adsorbed AlHI → adsorbed AlI + adsorbed H on θ-CuAl₂(101) with Al/Cu termination by rev-vdW-DF2 (remark: the saddle has no imaginary mode on a rigid slab) → Al-H distance in the transition state (breaking bond) 1.89 Å, net Bader charge on the adsorbate in the transition state -0.21 e, zero-point correction to the forward barrier -0.03 eV
reaction AlH(CH3)2* → Al(CH3)2* + H* on Al-terminated γ-TiAl(110) precovered with 4.4 N(CH3)2 per nm², 1.37 nm² cell by rev-vdW-DF2 (remark: the layer rearranges into a higher form than its reference, and a lower one may exist) → Al-H distance in the transition state (breaking bond) 2.16 Å, magnitude of the transition state's imaginary frequency (rigid slab) 437 cm-1, net Bader charge on the adsorbate in the transition state -0.92 e, zero-point correction to the forward barrier -0.04 eV
the reaction AlH(CH3)Cl* → Al(CH3)Cl* + H* on Al/Ru-terminated RuAl(110) by rev-vdW-DF2 → Al-H distance in the transition state (breaking bond) 2.28 Å, magnitude of the transition state's imaginary frequency (rigid slab) 336 cm-1, net Bader charge on the adsorbate in the transition state 0.33 e, zero-point correction to the forward barrier -0.05 eV
reaction AlH₃(N(CH₃)₃)* → AlH₂(N(CH₃)₃)* + H* on Ru(0001) precovered with 9.8 O per nm², 1.02 nm² cell by rev-vdW-DF2 (remark: the layer rearranges into a higher form than its reference, and a lower one may exist) → Al-H distance in the transition state (breaking bond) 2.57 Å, magnitude of the transition state's imaginary frequency (rigid slab) 47 cm-1, net Bader charge on the adsorbate in the transition state 1.08 e, zero-point correction to the forward barrier -0.02 eV